{"compound": "an O vacancy with added F near the interface of amorphous Hf0.5Zr0.5O2 on amorphous SiO2", "system": "0.3 Å into the amorphous Hf0.5Zr0.5O2 from interface 1", "method": "HSE06", "remark": "one site in one model; includes a wider rearrangement of the stack; its depth differs with its charge; not checked against measurements", "binding energy (positive if bound) relative to interstitial F 4.8 Å into the amorphous SiO2, Fermi level at the CBM of amorphous Hf0.5Zr0.5O2 [eV]": 2.00}